non-crystalline SiO₂ with 4.1 surface OH groups per square nanometer, reaction O-H* + Ru(tmm)(CO)3 → O-Ru(CO)3(tmm·H)* (Ru(tmm)(CO)3 = tricarbonyl(trimethylenemethane)ruthenium) at a full inhibitor layer of (dimethylamino)dimethyl(octyl)silane (bound by SiMe2(nOct)(NMe2) + H* → SiC10H23* + C2H7N; 2.8 per nm²), less one molecule per cell,, cell footprint 1.45 nm², gas pressure set to 10 Pa by transition-state theory on rev-vdW-DF2//r2SCAN+rVV10 (remark: not checked against measurements; one patch of a glass that a learned potential made; the product can fall back, so it assumes a further step that takes 1 s; the reference layer relaxed to a lower form; the slab has a lower form; with estimated vibrations) → log10 of the site-normalized net reaction rate in s⁻¹ at 150 °C, with competing channels neglected -14.5, log10 of the site-normalized net reaction rate in s⁻¹ at 250 °C, with competing channels neglected -12.8, log10 of the site-normalized net reaction rate in s⁻¹ at 350 °C, with competing channels neglected -13.0
clean TiN (100) facet, reaction Y(MeCp)3 → C18H20Y* + H* (by C-H scission, on the surface's metal atoms; Y(MeCp)3 = tris(methylcyclopentadienyl)yttrium), 1.16 nm² surface unit cell by optB88-vdW//r2SCAN+rVV10 (remark: r2SCAN+rVV10 missed its lab check on barriers) → activation energy Ea referenced to the adsorbed state 1.11 eV, ΔE‡ relative to the separated reactants -0.06 eV
clean (110) surface of tungsten, (cyclopentadienyl)tris(dimethylamido)hafnium adsorbed on a full inhibitor layer of aniline (bound by aniline → C6H6N* + ½ H2; 2.7 per nm²), less one molecule per cell,, 1.48 nm² surface unit cell by transition-state theory on optB88-vdW//r2SCAN+rVV10 (remark: not checked against measurements; its electronic state is in doubt; with estimated vibrations) → Arrhenius Ea for molecular desorption at 250 °C 1.16 eV, log10 of the rate coefficient for molecular desorption in s⁻¹ at 150 °C 5.3, log10 of the rate coefficient for molecular desorption in s⁻¹ at 250 °C 7.9, log10 of the rate coefficient for molecular desorption in s⁻¹ at 350 °C 9.7
bare Cu(111), reaction Ru(tmm)(CO)3 → Ru(tmm)(CO)2* + CO* (Ru(tmm)(CO)3 = tricarbonyl(trimethylenemethane)ruthenium) at a full inhibitor layer of butanethiol (bound by BuSH → C4H9S* + ½ H2; 6.1 per nm²), 1.48 nm² cell, gas at 10 Pa by transition-state theory on r2SCAN+rVV10 (remark: not checked against measurements; a structure isn't fully relaxed; a surface atom is drawn up, over an unknown barrier; from a constrained structure, not a true saddle; the final products' energy is unknown; the inhibitors move aside, over an unknown barrier; with estimated vibrations) → log10 of the site-normalized net reaction rate in s⁻¹ at 150 °C, with competing channels neglected -49.0, log10 of the site-normalized net reaction rate in s⁻¹ at 250 °C, with competing channels neglected -39.9, log10 of the site-normalized net reaction rate in s⁻¹ at 350 °C, with competing channels neglected -33.6
non-crystalline HfO₂ with 6.7 surface OH groups per square nanometer, tetrakis(dimethylamido)hafnium adsorbed on a full inhibitor layer of dichlorodimethylsilane (bound by SiMe2Cl2 + H* → SiC2H6Cl* + HCl; 3.3 per nm²), 1.19 nm² surface unit cell by transition-state theory on optB88-vdW//r2SCAN+rVV10 (remark: not checked against measurements; one patch of a glass that a learned potential made; with estimated vibrations) → Arrhenius Ea for molecular desorption at 250 °C 0.87 eV, log10 of the rate coefficient for molecular desorption in s⁻¹ at 150 °C 8.7, log10 of the rate coefficient for molecular desorption in s⁻¹ at 250 °C 10.7, log10 of the rate coefficient for molecular desorption in s⁻¹ at 350 °C 12.0
clean (0001) surface of ruthenium, bis(ethylcyclopentadienyl)ruthenium adsorbed on a full inhibitor layer of 1-hexene (bound by BuCHCH2 → C6H11* + ½ H2; 4.4 per nm²), 1.57 nm² surface unit cell by transition-state theory on rev-vdW-DF2//r2SCAN+rVV10 (remark: not checked against measurements; with estimated vibrations) → log10 of the rate coefficient for molecular desorption in s⁻¹ at 150 °C 12.6